First-principles data

hexagonal boron nitride, pair made of an Al-for-B substitution and B on the N site, defect charge +2, lattice constants taken from experiment; r2SCAN (remark: such values missed their lab check, which had only other elements); defect-induced change in the 1s binding energy of one boron atom 1.1 Å from the center of the defect (initial-state model, relative to the perfect crystal) 3.45 eV; defect-induced change in the 1s binding energy of one boron atom 2.0 Å from the center of the defect (initial-state model, relative to the perfect crystal) 2.29 eV; defect-induced change in the 1s binding energy of one boron atom 2.2 Å from the center of the defect (initial-state model, relative to the perfect crystal) 1.22 eV; defect-induced change in the 1s binding energy of one boron atom 2.6 Å from the center of the defect (initial-state model, relative to the perfect crystal) 1.63 eV; defect-induced change in the 1s binding energy of one boron atom 2.9 Å from the center of the defect (initial-state model, relative to the perfect crystal) 2.09 eV; defect-induced change in the 1s binding energy of one boron atom 3.0 Å from the center of the defect (initial-state model, relative to the perfect crystal) 1.74 eV